Calculated properties

SevenNet-l3i5 (machine-learned potential) run on TaSiP (P4/nmm) finished: V/N = 15.3 A^3/atom
MACE-MPA-0 (machine-learned potential) run on NbMoW5 (Cm), (001) in-plane biaxial strain of +1.5% finished: V/N = 16.5 A^3/atom